formula  space group  functional  remark  effective mass of electrons [m_0]
PbLaS2F  P4/nmm, tetragonal  r2SCAN+SOC  doubtful: the gap is so narrow that the bands may be inverted  0.49
Zn3BiClI2  Pm, monoclinic  HSE  -  0.14